With r2SCAN molecular dynamics, we obtain for the recoil ejection of SiCl from the surface of Si0.5Ge0.5(100)-(2×1), with one H on each dimer atom, then modified (H replaced by Cl: 4.9 per nm²) (kick along the outward normal to the group SiCl as a whole, which has 3 Si-Ge bonds to the surface and whose Si lies 2.03 Å below the highest atom, 1.22 nm² cell at 0 K, one trajectory after a recoil of 7.965 eV) a SiCl displacement along the outward normal at t = 120.3 fs of 3.52 angstrom, a SiCl displacement along the outward normal at t = 148.9 fs of 4.02 angstrom and a SiCl displacement along the outward normal at t = 181.9 fs of 4.52 angstrom.